| crystal | space group | case | theory | remark | result |
|---|---|---|---|---|---|
| Cu3AgZn2Si2Te8 | C2 | +1% isotropic strain within the (010) plane | DFT-PBEsol | - | strong optical absorption onset E_onset at 10 μm⁻¹ 1.179 eV; reflectance (589 nm) 32.68 %; n(589 nm) 3.467; k at 589 nm 0.804; n(193 nm) 1.411; k at 193 nm 2.247 |
| Hf3FeRh2 | P4/mmm | +1.2% isotropic strain within the (001) plane | DFT-r2SCAN | doubtful | E_strained − E_unstrained 2.223 meV per atom |
| In4AgAl3 | P4/mmm | - | PET-MAD-S 1.6 (machine-learned potential) | - | average volume per atom 21 Å³/atom |
| CdLa2MnO6 | R-3 | - | MACE-MPA-0 (machine-learned potential) | - | shear modulus (VRH average) 22.34 GPa; E_Hill 63.34 GPa; C11 208.9 GPa; C12 116.2 GPa; C13 77.91 GPa; C33 201.8 GPa |
| BaSrHfS4 | Cmmm | -0.5% isotropic strain within the (001) plane | DFT-PBEsol | doubtful | harmonic average of the effective mass of holes over crystal directions 0.822 mₑ |
| Ni3GaVSe8 | R3m | keeping the Mn3GaVSe8 lattice | DFT-PBEsol | - | calculated band gap 0.0 eV |
| IrCuAl2 | Cmme | ε_[010] = -2.4%, uniaxial | DFT-PBEsol | - | average volume per atom 13 Å³/atom |
| MgCd3SeTe3 | P3m1 | -2.4% isotropic strain within the (0001) plane | DFT-PBEsol | - | strong optical absorption onset E_onset at 10 μm⁻¹ 2.499 eV; reflectance (589 nm) 26.88 %; n(589 nm) 3.110; k at 589 nm 0.346; n(193 nm) 1.457; k at 193 nm 2.192 |
| Mg2MoO4 | C2/c | - | BEEF-vdW | - | net magnetic moment μ 0.3 μB/atom |
| SrPtGa2Sn | I4mm | at a pressure of 10 GPa | MS0 | - | N(E) within ~0.2 eV of E_F 0.351 states/eV per atom |
| GeSiCSn | I212121 | - | evGW@r2SCAN | - | calculated band gap 0.9 eV |
| Au6InSn | Cmmm | +0.75% shear, axes [100] and [010] | DFT-r2SCAN | - | ⟨d_NN⟩ 2.802 Å; minimum distance from Sn to its nearest neighbors 2.837 Å; d_max from Sn to its first coordination shell 2.998 Å |